First-principles data

When the reaction [C5H9O2]* + Ru(EtCp)2 → EtCp* + [C5H9O2]Ru(EtCp)* (Ru(EtCp)2 = bis(ethylcyclopentadienyl)ruthenium) at a full inhibitor layer of pivalic acid (bound by tBuCOOH → C5H9O2* + ½ H2; 3.8 per nm²) on bare Ru(0001) (1.57 nm² cell, gas at 10 Pa) is calculated with transition-state theory on r²SCAN+rVV10 (remark: not checked against measurements; from a constrained structure, not a true saddle; with estimated vibrations), the log10 of the forward prefactor in s⁻¹ at 250 °C, with the adsorbed state as the initial state is 12.8 and the common logarithm of the forward reaction rate coefficient (per second, from the adsorbed state) at 250 °C is -34.7.